Compound, Symmetry, System, Method, Result
TaSiC2, R3m, -, PET-MAD-S 1.6 (machine-learned potential), single-crystal elastic constant C44 78.96 GPa; Poisson's ratio νH in the Hill approximation 0.279; isotropic aggregate VP 6.648 km/s; polycrystalline transverse sound velocity 3.679 km/s; ΘD (elastic) 529.9 K
ordered Sn0.125Ge0.125Si0.75, P-42m, at 2 GPa, GFN1-xTB (tight binding), cell volume per atom 22.8 Å³ per atom